Calculated properties

Crystal  Case  Functional  Remark  Result
normal-density SiO2 continuous random network generated by bond switching  one N2 molecule, diffusion bottleneck of a single cell, in an Si7O7 ring, centered 2.38 Å from the closest atom of the guest-free glass, closest contact d(N–O) = 2.53 Å  transition-state theory on r2SCAN+rVV10  this method missed its lab check on average over such films; the glass is a bond-switching model; uncertain by an order of magnitude or more; this model of silica is too open, and so too permeable  log10 of that cell's dilute-gas permeability in mol/(m s Pa) at 25 °C -28.5; log10 of that cell's dilute-gas permeability in mol/(m s Pa) at 200 °C -23.6; log10 of that cell's dilute-gas permeability in mol/(m s Pa) at 400 °C -21.1; log10 of that cell's dilute-gas permeability in mol/(m s Pa) at 900 °C -18.5
porous organosilicate glass (SiCOH) with two methyl groups to three Si (modelled as Si27C18O45H54)  one HCl molecule, at one cell's bottleneck, centred 2.63 Å from the nearest atom of the undisturbed glass, closest contact H to O 2.56 Å  transition-state theory on r2SCAN+rVV10  not checked against measurements; the glass is a bond-switching model; a lower path may be missing; uncertain by an order of magnitude or more; a real film may be far more permeable  log10 of that cell's dilute-gas permeability in mol/(m s Pa) at 200 °C -11.7; log10 of that cell's dilute-gas permeability in mol/(m s Pa) at 400 °C -12.1